First-principles data

crystal  space group  case  method  remark  result
W2Na3N5(1 0 1)  I41  -  DFT (r2SCAN)  may be polar  γ_surf 1.08 J/m²
CdHg2SeS2(3 1 0)  Cmc21  -  r²SCAN+rVV10  perhaps lowered by a distortion  γ_surf 0.36 J/m²
Zr3GeO8  I-42m  -  HSE06, of the electrons alone, at long wavelengths  -  refractive index anisotropy (Δn) 0.074; n 2.118
AlV2  Fmmm  -  DFT (r2SCAN)  -  calculated density 5.14 g cm⁻³; cohesive energy per atom 4.50 eV per atom; D(EF) 0.72 per eV per atom
Mg2SrSb2  P-3m1  -  hybrid DFT (HSE06)  -  hole Fermi surface complexity factor (HSE06) 1.4; minimum effective mass of holes over all directions at the HSE06 level 0.42 m₀; largest principal hole effective mass (HSE06) 0.44 m₀; HSE06 minimum direct VB1–VB2 splitting near the VBM 0.01 eV; assured hole Fermi surface complexity factor (HSE06) 1.4; assured hole density-of-states effective mass (HSE06) 0.55 m₀
Mg12Cd4Te15S  R3m  -  HSEsol  -  net spin moment 0.00 μ_B/atom
MgV2O5  Cmcm  -  DFT (r2SCAN)  -  net spin moment 0.00 μ_B/atom
Y3InC  Pm-3m  (310) surface  DFT (r2SCAN)  -  work function Φ 2.91 eV